## Ge dangling bond with two Ge back bonds and one O back bond near the Ge(001)/Al2O3 interface after Cl addition, in the germanium layer, 0.2 Å away from interface 2 with Al2O3, bottom (001) face
TASK results
remark: one site in one model; one charge is only metastable; a lower structure may be missing; the same calculation in HSE06 missed its lab check
transition level above valence band of Ge (0/-1): 0.92 eV
transition level above valence band of Ge (0/-2): 0.87 eV
transition level above valence band of Ge (-1/-2): 0.81 eV

## wurtzite GaN in P63mc, Li on Ga's site next to Sc on Ga's site, net spin 1 μB at charge -1 and 0 μB at charge -2
DD-r²SCAN results
mass-weighted displacement ΔQ between the charge states (-1/-2): 1.82 amu^½ Å
largest displacement of an atom between the charge states (-1/-2): 0.20 Å

## O vacancy with added 2 F near the interface of amorphous Al2O3 on SnO(001), 2.7 angstroms inside the SnO from interface 1
r²SCAN+rVV10 results
remark: one site in one model; shallow levels aren't counted; its depth differs with its charge
stable charge across the gap of SnO: 0.00 e

## diffusion of chlorine in bulk copper
r²SCAN+rVV10 results
remark: the same calculation in r2SCAN missed its lab check
activation energy including any defect formation: 1.57 eV

## W2C in P-31m, Rh migration by the vacancy mechanism, on W's site, paired with a vacancy of W
RPBE on r²SCAN geometries results
remark: not checked against measurements; activation energies built on it missed their lab check
migration barrier (along [001]): 2.99 eV
upper bound on the migration barrier (in all three dimensions): 3.24 eV
top of the highest hop in which the guest moves (above the lowest guest-vacancy pair): 1.88 eV

## cubic ZnS, (Ag_Zn–H_i) defect complex, most stable configuration of each charge state
HSE results
remark: the pair may not be bound; not checked against measurements
change in formation energy at a hydrostatic volume change of -1.5% (charge -2, Fermi level at the valence band top): 90 meV
change in formation energy at a hydrostatic volume change of +1.5% (charge -2, Fermi level at the valence band top): -96 meV
change in formation energy at -2% biaxial strain in the (001) plane in the most favourable orientation (charge -2, Fermi level at the valence band top): -21 meV
change in formation energy at +2% biaxial strain in the (001) plane in the most favourable orientation (charge -2, Fermi level at the valence band top): -298 meV
change in formation energy at -1% strain under uniaxial stress along [110] in the most favourable orientation (charge -2, Fermi level at the valence band top): -74 meV
change in formation energy at +1% strain under uniaxial stress along [110] in the most favourable orientation (charge -2, Fermi level at the valence band top): -90 meV

## alpha-Al2O3, (Ca_Al–Y_Al) defect complex, charge 0, spin 1/2, about C1 symmetry, nucleus: Al with 6 O at 1.84 to 1.98 Å, 1.98 Å from the atom with the most spin
PBEsol on HSE06 geometries results
quadrupole coupling eQVzz/h of ²⁷Al: 5.26 MHz
net spin on the atom (in its Voronoi cell): 0.001 electrons

## amorphous GaZnO_x (Ga/Zn = 1/1), O atom (bonded to 1 Ga and 2 Zn; 3.33 Å from the defect) at an O vacancy holding two H (charge 0; as two H on metals; the missing O was bonded to 2 Ga and 1 Zn; nearest metals Ga at 1.8 Å, Ga at 1.9 Å, Zn at 2.4 Å, Zn at 2.6 Å and Ga at 3.4 Å)
LAK on r²SCAN geometries results
remark: such values missed their lab check; a learned potential made the glass; includes a lasting rearrangement of the glass
quadrupole coupling C_Q of ¹⁷O: 4.63 MHz

## SiO2 (amorphous, OH coverage 4.1 nm⁻²), reaction O-H* + O-Al(NMe2)2* → (O)2Al(NMe2)* + HNMe2 (later ligand exchange; following O-H* + Al(NMe2)3 → O-Al(NMe2)2* + HNMe2; the grafted Al is bonded to one O and one OH of the surface), calculated in a cell of 1.45 square nanometers
r²SCAN+rVV10 results
remark: may be largely strain; one patch of a glass that a learned potential made
calculated gap of the thin slab with its surface states (after the step, with any gaseous product gone): 5.54 eV

## amorphous GaZnO_x (Ga/Zn = 2/1), Ga atom (bonded to 4 O at 1.78 to 1.92 Å), defect-free, melt-quenched sample 4
r²SCAN with semicore states results
remark: such values missed their lab check; a learned potential made the glass
quadrupole coupling C_Q of ⁷¹Ga: 19.2 MHz

## acetic acid adsorbed on fluorinated anatase TiO2(001), with 4.7 terminal F per nm², 0.78 intact molecules per nm²
ωB97M-V//r²SCAN+rVV10 results
remark: not checked against measurements; the real surface's reconstruction is left out
adsorption energy (negative if bound): -1.38 eV

## the gas-phase ligand exchange RhCl(CO)2 + Ga(CH3)3 → Rh(CH3)(CO)2 + Ga(CH3)2Cl
PW6B95-D3(BJ)//ωB97X-D3(BJ) results
remark: not checked against measurements
reaction enthalpy at 298 K: -12.1 kJ/mol

## Bi3 Sb1 Te6 in R-3m, rhombohedral, P_i defect, alloy with ordered site occupancies
r²SCAN+rVV10 with HSE06 band edges results
remark: a lower state may be missing; spin-orbit coupling matters here, and is left out; this method missed its lab check
transition level above valence band (+3/+1): 0.34 eV
transition level below conduction band (+3/+1): 0.35 eV
transition level above valence band (+1/-1): 0.36 eV
transition level below conduction band (+1/-1): 0.34 eV

## wurtzite GaN with 8.33% Zn and 8.33% Si on the cation sublattice, (0001) film, 0% biaxial strain, Ga40Zn4Si4N48 SQS cell, homogeneous polarization switching via the h-BN-like structure
r²SCAN+rVV10 results
volume per cation site (at the transition state): 21.63 Å³
c/a ratio (at the transition state): 1.580
calculated band gap (at the transition state): 2.13 eV

## Hf1 N1 in Fm-3m, cubic, K_Hf defect, element-rich limits at μ_i = μ_i(pure element) or where a vacancy formation energy reaches zero, other compounds neglected
PBEsol on r²SCAN geometries results
remark: not checked against measurements
solution energy (Hf-rich, K from bulk K): 3.86 eV
solution energy (N-rich, K from bulk K): 1.97 eV

## parallel bilayer of GaSe-type AlTe midway between AbbA BccB and AbbA CaaC stacking, registry given bottom first, anions in caps
optB86b-vdW results
remark: not checked against measurements; sensitive to the choice of valence shells
energy relative to AbbA BccB stacking: 18.50 meV per unit cell
interlayer spacing between the facing atomic planes: 3.614 Å

## a parallel bilayer of GaSe-type InS on SnSe2 in AbC CaaC stacking, sites lettered from the bottom, anions in capitals, strained to a common lattice
HSE06-D3(BJ) on r²SCAN+rVV10 geometries results
remark: not checked against measurements; sensitive to the layer spacing, which this method didn't relax
energy relative to AbC AbbA stacking: 127.20 meV per unit cell

## bare θ-TaN(0001), ending in Ta, surface Ta atom (bonded to 3 N, and to Cl of the adsorbate; level with the adsorbate-free surface's top heavy atom; one of 5 alike) beside reacted HfCl4 (split into Cl2Hf (on Ta) and 2 × Cl (on Ta)), adsorbed at an areal density of 1.12/nm²
r²SCAN ΔSCF on r²SCAN+rVV10 geometries results
remark: its lab check passed, but had no case like this; the surface is metastable, as it has a lower form; other products may be lower
core-level Ta 4f7/2 binding-energy shift (relative to the substrate's own line): -0.75 eV
initial-state part of the Ta 4f7/2 shift (relative to the substrate's own line): -0.32 eV
final-state (screening) part of the Ta 4f7/2 shift (relative to the substrate's own line): -0.43 eV

## gas-phase dissociative ionization e⁻ + Pt(vtms)(CO)2 → Pt(vtms)(CO) + CO⁺ + 2 e⁻, vtms: vinyltrimethylsilane
B2GP-PLYP-D3(BJ)//ωB97X-D3(BJ) results
remark: not checked against measurements
thermochemical threshold energy at 0 K: 15.41 eV

## amorphous In-Ga-Zn-O (In:Ga:Zn = 10:1:1), O atom (bonded to 2 In, 1 Ga and 1 Zn; to 3 In and 1 Ga without the defect; 2.03 Å from the defect) at an O vacancy holding two H (charge 0; as two H on metals; the missing O was bonded to 2 Ga and 1 Zn; nearest metals Ga at 1.6 Å, Ga at 2.1 Å, Zn at 2.1 Å, Ga at 3.2 Å and In at 3.5 Å)
HSE06 on r²SCAN geometries results
remark: such values missed their lab check; a learned potential made the glass; includes a lasting rearrangement of the glass
quadrupole coupling C_Q of ¹⁷O: -2.52 MHz

## diamond cubic Si in Fd-3m, Ge on Si's site next to interstitial Si, net spin 1 μB at charge +1 and 0 μB at charge 0, in a metastable form at charge +1
r²SCAN results
remark: it has rearranged away from the named sites; one charge is never the lowest (negative U); such energies were too low in their lab check
vertical emission energy if radiative (electron capture at charge +1): 0.33 eV
vertical photoionization energy (hole release from charge +1): 0.44 eV

## CH2C(O)CHC(CH)O + O → CHC(O)CHC(CH)O + OH reaction with all species adsorbed on Ir(100)
harmonic transition-state theory on r²SCAN+rVV10//rev-vdW-DF2 results
remark: the same calculation in rev-vdW-DF2 missed its lab check on barriers
log10 of the forward rate constant in s⁻¹ (200 °C, per site at unit coverages): 1.1
log10 of the forward rate constant in s⁻¹ (300 °C, per site at unit coverages): 3.2
log10 of the forward rate constant in s⁻¹ (400 °C, per site at unit coverages): 4.6
log10 of the backward rate constant in s⁻¹ (300 °C, per site at unit coverages): 1.6

## perovskite-structured GdScO3, biaxially strained (110) film, ε = -2%, Pnma structure, a_pc ≤ b_pc, single domain, clamped (constant strain), T = 0 K
LDA results
remark: not checked against measurements
mean static permittivity: 24.1
static permittivity normal to the film: 21.7
static permittivity along a: 23.8
static permittivity along b: 23.8
static permittivity along c: 24.8

## amorphous In-Ga-Zn-O (In:Ga:Zn = 1:3:6), O atom (neighbours Zn at 1.96 Å (which has 4 O), Zn at 1.97 Å (4 O), Ga at 2.01 Å (5 O), In at 2.13 Å (5 O)), quenched sample no. 5, free of defects, convolved with a 1 eV broadening function, energies calibrated on the observed peak of ZnO
r²SCAN with a full core hole results
remark: such values missed their lab check; a learned potential made the glass
peak energy of the O K-edge absorption (5th of 5 peaks): 546.5 eV

## a-InGaZnO4 terminated by OH at an areal density of 6.9 nm⁻², band of the symmetric C-H stretch of CH3 bonded to Ga (2 modes per cell) at the reacting site before the step O-GaMe2* + H2O → O-GaMe(OH)* + CH4 (earlier: GaMe3 binds at O-H and loses Me as CH4), cell covering 1.2 square nanometres
GGA-PBEsol results
remark: one small patch, and a learned potential made the glass
mean length of the stretching bonds: 1.103 Å

## InAl3As4 in P-43m, Co on In's site, an ordered alloy, in the growth that favours it most, with chemical potentials relative to the elements of -0.17 eV for Co and -0.44 eV for In
r²SCAN with HSE06 band edges results
remark: the defect may not keep this charge in a larger cell; not checked against measurements
formation energy with Fermi level at valence band top (charge +2): 2.09 eV

## non-crystalline Ga2O3, one Ar atom
r²SCAN on r²SCAN+rVV10 geometries results
remark: not checked against measurements; a learned potential made the glass; in some cells a lower path may be missing, or the top is approximate, as no saddle converged, or one of the path's saddles is unconfirmed, so the barrier may be too low, or what the saddle joins is unconfirmed
barrier to permeation (highest point of the easiest path through the glass, relative to the free gas, median over 5 cells): 4.39 eV
barrier to diffusion (highest point of the easiest path through the glass, relative to the lowest site, median over 5 cells): 3.28 eV

## bare, unpassivated (-111) surface of the monoclinic polymorph of HfO2, Hf atom (in C4H12HfN2; bonded to 2 N, and to 3 O of the surface) of the adsorbed product of the step Hf(NMe2)3* → Hf(NMe2)2* + NMe2* (earlier: Hf(NMe2)4 dissociates at its bond to NMe2), adsorbed at an areal density of 0.76/nm²
HSE06 ΔSCF on r²SCAN+rVV10 geometries results
remark: not checked against measurements; the product may have lower forms; less sure for a transition metal in a compound
core-level Hf 4f7/2 binding-energy shift (relative to Hf bonded to 4 N in gaseous Hf(NMe2)4): 0.61 eV

## silver cluster (n = 4) on a bare RuAl(110) substrate, non-reacted adsorption configuration
RPBE results
remark: the same calculation in r2SCAN+rVV10 missed its lab check
energy of the heaped or upright form less the flat-lying form: 0.63 eV

## interstitial Rh in amorphous ZnSnO3, lowest-energy site per supercell, averaged over supercells
DD-PBE0 on r²SCAN geometries results
remark: not checked against measurements; a learned potential made the glass; charge or spin leaves the guest in some cells; an electronic state is unsure; a charge between them is left out, as it didn't stay on the guest
transition level above valence band (+3/-1): 2.73 eV

## zinc-blende AlSb, Ir_Al defect
HSE results
emission width at 300 K (hole capture at charge -1): 0.22 eV

## Si on Ga's site with added H near the interface of Si3N4 on the polar faces of GaN, distance from interface 1 5.9 Å, within GaN, (0001) Ga-face in contact with Si3N4
r²SCAN results
remark: one site in one model; a metastable level in HSE06; the passivant doesn't stay bonded at the defect; the same calculation in HSE06 missed its lab check
transition level above valence band of GaN (+2/+1): 2.16 eV
transition level above valence band of GaN (+1/0): 1.52 eV